According to HSE12s, Sb$_\text{Te}$ (4-fold site) in trigonal VCr$_{4}$Te$_{8}$ in P-3m1 (1 in 16) has a net spin moment of the cell of 27.98 μB and a largest spin moment on one atom of 3.527 μB.
According to SOGGA, N$_\text{i}^{×}$ in rhombohedral Th$_{3}$N$_{4}$ (trithorium tetranitride) in R-3m (28-atom cell) (remark: doubtful: the moment doesn't fit the electron count, so bands are partly filled on this k-mesh) has a net spin moment of the cell of 0.554 μB and a largest spin moment on one atom of 0.093 μB.
At the DFT-r2SCAN level, Sn substituting for Si (10-fold site) in Ce5Si3 in I4/mcm (1 in 12) shows a net spin moment of the cell of 23.5 μB and a largest spin moment on one atom of 1.076 μB.
At the rev-vdW-DF2 level, V$_\text{Ga}^{×}$ (next to 1 In and 3 Se) in rhombohedral GaInSeTe in R3m (32-atom cell) (remark: doubtful: the moment doesn't fit the electron count, so bands are partly filled on this k-mesh) shows a net spin moment of the cell of 0.867 μB and a largest spin moment on one atom of 0.065 μB.
According to rVV10, Cu$_\text{i}^{×}$ in monoclinic PtS$_{2}$O$_{8}$ in C2/m (33-atom cell) has a net spin moment of the cell of 1 μB and a largest spin moment on one atom of 0.497 μB.
According to DFT-PBEsol, V$_\text{Nb}^{×}$ in double perovskite NbAlCa$_{2}$O$_{6}$ (40-atom cell) has a net spin moment of the cell of 5 μB and a largest spin moment on one atom of 0.574 μB.
According to r²SCAN+rVV10, Pt$_\text{Zn}$ (site 1 of 3) in 6H-zinc monosulfide in P6$_{3}$mc (4.17% Pt) (remark: doubtful: the moment doesn't fit the electron count, so bands are partly filled on this k-mesh) has a net spin moment of the cell of 1.778 μB and a largest spin moment on one atom of 0.750 μB.
At the DFT-PBEsol level, Pt$_\text{Cd}$ in stannite copper cadmium tin sulphide in I-42m (1 in 4) (remark: doubtful: the moment doesn't fit the electron count, so bands are partly filled on this k-mesh) shows a net spin moment of the cell of 0.667 μB and a largest spin moment on one atom of 0.159 μB.
At the EV93 level, a neutral V vacancy (site 2 of 2) in VSb2Se4 in C2/m (28-atom cell) shows a net spin moment of the cell of 6.991 μB and a largest spin moment on one atom of 2.428 μB.
At the DFT-r2SCAN level, a neutral B vacancy (site 1 of 2) in Ga2BP3 in P3m1 (48-atom cell) (remark: doubtful: the moment doesn't fit the electron count, so bands are partly filled on this k-mesh) shows a net spin moment of the cell of 0.556 μB and a largest spin moment on one atom of 0.068 μB.
According to DFT-PBEsol, a neutral Ni vacancy (site 2 of 2) in ScNi2AsO6 in R3 (40-atom cell) has a net spin moment of the cell of 0.000 μB and a largest spin moment on one atom of 1.408 μB.
According to HSE06+D3(BJ), Cl substituting for Se (site 3 of 7) in Ga8TeSe7 in P1 (1 in 14) (remark: doubtful) has a net spin moment of the cell of 0.000 μB and a largest spin moment on one atom of 0.000 μB.
According to TASK, Se$_\text{Cl}$ in rhombohedral TiTlCs$_{2}$Cl$_{6}$ in R-3 (1 in 18) has a net spin moment of the cell of 2 μB and a largest spin moment on one atom of 0.973 μB.
According to optPBE-vdW, Nb$_\text{Ti}$ in monoclinic Al$_{2}$TiCl$_{8}$ in C2/c (1 in 4) has a net spin moment of the cell of 9.001 μB and a largest spin moment on one atom of 2.096 μB.
According to DFT-r2SCAN, Sb$_\text{Mg}$ in tetragonal MgKRbCl$_{4}$ in I4mm (1 in 5) has a net spin moment of the cell of 1 μB and a largest spin moment on one atom of 0.390 μB.
According to DFT-r2SCAN, V$_\text{P}^{×}$ in monoclinic Al$_{4}$PAs$_{3}$ in Pm (32-atom cell) has a net spin moment of the cell of 0.999 μB and a largest spin moment on one atom of 0.091 μB.
According to TASK, Ge substituting for Bi (site 2 of 2) in BaBiO3 in R3 (1 in 8) has a net spin moment of the cell of 1.003 μB and a largest spin moment on one atom of 0.156 μB.
According to B3PW91, As$_\text{Co}^{×}$ in hexagonal CoHfYAs$_{2}$ in P6$_{3}$mc (30-atom cell) (remark: doubtful: the moment doesn't fit the electron count, so bands are partly filled on this k-mesh) has a net spin moment of the cell of 1 μB and a largest spin moment on one atom of 0.807 μB.
According to DFT-r2SCAN, V$_\text{O}^{×}$ (site 2 of 2) in tetragonal MnMgSe$_{2}$O$_{8}$ in I-4m2 (36-atom cell) has a net spin moment of the cell of 15 μB and a largest spin moment on one atom of 4.573 μB.
At the DFT-r2SCAN level, N substituting for O (site 3 of 3) in BeV2O6 in C2 (8.33% N) shows a net spin moment of the cell of 1 μB and a largest spin moment on one atom of 0.672 μB.
At the TASK level, H$_\text{i}^{×}$ in monoclinic ZrMgGe$_{2}$O$_{7}$ in C2 (33-atom cell) shows a net spin moment of the cell of 1 μB and a largest spin moment on one atom of 0.356 μB.
At the DFT-PBEsol level, P$_\text{Mg}$ in LiNbO3-type magnesium titanium trioxide in R3c (1 in 8) shows a net spin moment of the cell of 1 μB and a largest spin moment on one atom of 0.178 μB.
According to DFT-PBEsol, Mn substituting for Hf in HfTiRh6 in P4/mmm (1 in 4) (remark: doubtful) has a net spin moment of the cell of 1.302 μB.
At the DFT-HSE06 level, a neutral Ba vacancy in BaSrFe2O6 in P4/mmm (40-atom cell) (remark: doubtful) shows a net spin moment of the cell of 30 μB.
According to DFT-PBEsol, V$_\text{S}^{×}$ (site 1 of 3) in hexagonal SnCuGd$_{3}$S$_{7}$ in P6$_{3}$ (24-atom cell) has a net spin moment of the cell of 42 μB and a largest spin moment on one atom of 6.920 μB.
At the DFT-r2SCAN level, V$_\text{Gd}^{×}$ in tetragonal GdCsTe$_{4}$ in P4/nbm (24-atom cell) (remark: doubtful) shows a net spin moment of the cell of 20.89 μB and a largest spin moment on one atom of 7.106 μB.
At the DFT-PBEsol level, S substituting for Sb (site 1 of 2) in In5AlP4Sb2 in P3m1 (1 in 6) (remark: doubtful: the k-mesh, or the interpolation on it, may be too coarse) shows a net spin moment of the cell of 0.363 μB and a largest spin moment on one atom of 0.050 μB.
At the DFT (LDA) level, Br$_\text{I}^{×}$ in monoclinic Mn$_{2}$Cl$_{2}$BrI in Cm (24-atom cell) shows a net spin moment of the cell of 0.000 μB and a largest spin moment on one atom of 4.268 μB.
At the DFT-HSE06 level, V$_\text{F}^{×}$ (site 3 of 5) in triclinic AgBaF$_{5}$ in P-1 (28-atom cell) shows a net spin moment of the cell of 1 μB.
At the DFT-r2SCAN level, Co substituting for Cu in 3R β-CuCNS in R3m (25% Co) shows a net spin moment of the cell of 2 μB and a largest spin moment on one atom of 1.779 μB.
At the optB88-vdW level, Fe substituting for Al (site 1 of 3) in In3Al3NP5 in P3m1 (1 in 9) (remark: doubtful: the moment doesn't fit the electron count, so bands are partly filled on this k-mesh) shows a net spin moment of the cell of 4.75 μB and a largest spin moment on one atom of 3.361 μB.
According to DFT-PBEsol, Sn$_\text{Nb}$ in rhombohedral CsNbCl$_{6}$ (caesium hexachloroniobate(V)) in R-3m (1 in 4) has a net spin moment of the cell of 0.999 μB and a largest spin moment on one atom of 0.099 μB.